Simulation summary

With r2SCAN+D3(BJ), we obtain for GeH₂Br₂ (C2/c) a calculated density of 3.467 g/cm³, a mean NN distance of 1.833 angstrom, a cell parameter a of 13.48 angstrom, a unit-cell edge length b of 4.518 angstrom, a cell length c of 15.73 angstrom and a β (conventional cell) of 110.4 °.
Calculations on Cu₉AuSn₂ (P4/mmm) with PBEsol yield a calculated density of 10.33 g/cm³, a mean NN distance of 2.636 angstrom, a cell parameter a of 3.812 angstrom, a cell length c of 11.14 angstrom and a Cu-site bond length averaged over the 12 nearest neighbours of 2.672 angstrom.
With r2SCAN+rVV10, we obtain for Ti₂ZrSe₅Te (P3m1) a calculated density of 5.397 g/cm³, a mean NN distance of 2.624 angstrom, a cell parameter a of 3.676 angstrom, a cell length c of 18.65 angstrom and a Ti-site bond length averaged over the 6 nearest neighbours of 2.623 angstrom.
Calculations on Hf (R3̄m) with r²SCAN yield a calculated density of 13.28 g/cm³, a mean NN distance of 3.130 angstrom, a cell parameter a of 3.184 angstrom, a cell length c of 22.88 angstrom and a Hf-site bond length averaged over the 12 nearest neighbours of 3.161 angstrom. When Hf (α, P63/mmc) is measured, the density is 13.1 g/cm³ (300 K).